DFT results

At the r²SCAN+rVV10 level, a tellurium dopant on an iodine site in a sheet of ZrPI (x_Te = 25%) shows a computed max. energy gap near E_F of 1.397 eV and a computed energy separation between the highest filled and lowest empty states of 0.000 eV.

At the PBE0@PBE level, In7P5As2 (Cm, #8) shows a computed max. energy gap near E_F of 1.548 eV and a computed energy separation between the highest filled and lowest empty states of 1.548 eV.